Hf0.5Zr0.5O2:Tm (Pca2₁, 12.5% cation-site substitution, 3.12% of O sites vacant for charge balance), unstressed, disorder represented by a single Hf14Zr14Tm4O62 quasirandom cell / PBEsol (remark: not checked against measurements) / Hill bulk modulus 204 GPa / Hill shear modulus 86 GPa
P21/c HfO2 with 18.8% of the cations replaced by Tb, charge-balanced by O vacancies at 4.69% site concentration, unstressed, disorder represented by a single Hf26Tb6O61 quasirandom cell / r²SCAN+rVV10 (remark: not checked against measurements) / Hill bulk modulus 186 GPa / Hill shear modulus 88 GPa
polar orthorhombic (Pca21) HfO2 with C on 1.56% of the anion sites and compensating vacancies on 1.56% of the O sites, stress-free, Hf32CO62 cell / LDA (remark: not checked against measurements) / Hill bulk modulus 240 GPa / Hill shear modulus 112 GPa
polar orthorhombic (Pca21) Hf0.5Zr0.5O2 with Ag on 6.25% of the cation sites and compensating vacancies on 4.69% of the O sites, stress-free, one quasi-random Hf15Zr15Ag2O61 cell / HSE06 (remark: not checked against measurements) / Hill bulk modulus 187 GPa / Hill shear modulus 81 GPa
magnesium-doped monoclinic Hf0.5Zr0.5O2, S.G. P21/c, 3.12% cation-site doping, O-site vacancies 1.56% compensating and 1.56% uncompensated, unstressed, disorder represented by a single Zr16Hf15MgO62 quasirandom cell / r²SCAN+rVV10 (remark: not checked against measurements) / Hill bulk modulus 177 GPa / Hill shear modulus 92 GPa
ZrO2:Ho (Pca2₁, 6.25% cation-site substitution, 1.56% of O sites vacant for charge balance), unstressed, disorder represented by a single Zr30Ho2O63 quasirandom cell / PBEsol (remark: not checked against measurements) / Hill bulk modulus 203 GPa / Hill shear modulus 95 GPa
Hf0.25Zr0.75O2:Mg (Pca2₁, 3.12% cation-site substitution, 1.56% of O sites vacant for charge balance), unstressed, disorder represented by a single Zr24Hf7MgO63 quasirandom cell / r²SCAN (remark: not checked against measurements) / Hill bulk modulus 201 GPa / Hill shear modulus 102 GPa
HfO2:Ho (Pca2₁, 18.8% cation-site substitution, 4.69% of O sites vacant for charge balance), unstressed, disorder represented by a single Hf26Ho6O61 quasirandom cell / HSE06 (remark: not checked against measurements; the polar phase is strongly distorted) / Hill bulk modulus 203 GPa / Hill shear modulus 90 GPa
polar Pca2₁ phase of Hf0.5Zr0.5O2 with 3.12 cat.% Al and 3.12 cat.% P, unstressed, disorder represented by a single Hf15Zr15AlPO64 quasirandom cell / PBEsol (remark: not checked against measurements; uncertain, as one strain is very soft) / Hill bulk modulus 193 GPa / Hill shear modulus 88 GPa
o-HfO2 (Pca2_1) anion-codoped with N (3.12% of the anion sites) and H (3.12% of the anion sites), relaxed lattice, Hf32O60N2H2 simulation cell / r²SCAN+rVV10 (remark: not checked against measurements) / Hill bulk modulus 230 GPa / Hill shear modulus 117 GPa
polar orthorhombic (Pca21) Hf0.5Zr0.5O2 with Ga on 3.12% of the cation sites and P on 3.12% of the cation sites, stress-free, one quasi-random Hf15Zr15GaPO64 cell / HSE06 (remark: not checked against measurements) / Hill bulk modulus 181 GPa / Hill shear modulus 92 GPa
monoclinic (P21/c) Hf0.5Zr0.5O2 where La occupies 6.25% of the cation sites and Cl occupies 3.12% of the anion sites, unstressed, disorder represented by a single Hf15Zr15La2O62Cl2 quasirandom cell / r²SCAN+rVV10 (remark: not checked against measurements) / Hill bulk modulus 168 GPa / Hill shear modulus 91 GPa
3.12 cat.% La + 3.12 cat.% Y co-doped tetragonal HfO2 (P42/nmc) with compensating O vacancies on 1.56% of O sites, unstressed, disorder represented by a single Hf30LaYO63 quasirandom cell / r²SCAN+rVV10 (remark: not checked against measurements; the tetragonal cell is distorted, and is tetragonal only on average) / Hill bulk modulus 174 GPa / Hill shear modulus 49 GPa
Hf0.5Zr0.5O2:Tb (Pca2₁, 6.25% cation-site substitution, 1.56% of O sites vacant for charge balance), unstressed, disorder represented by a single Hf15Zr15Tb2O63 quasirandom cell / LDA (remark: not checked against measurements) / Hill bulk modulus 223 GPa / Hill shear modulus 105 GPa
polar orthorhombic (Pca21) ZrO2 with Sc on 6.25% of the cation sites and H on 3.12% of the anion sites, unstressed, disorder represented by a single Zr30Sc2O62H2 quasirandom cell / r²SCAN+rVV10 (remark: not checked against measurements) / Hill bulk modulus 208 GPa / Hill shear modulus 106 GPa
HfO2:Sc,Mo (6.25 and 3.12 cat%, respectively) in the monoclinic P21/c phase, unstressed, disorder represented by a single Hf29Sc2MoO64 quasirandom cell / r²SCAN+rVV10 (remark: not checked against measurements) / Hill bulk modulus 183 GPa / Hill shear modulus 101 GPa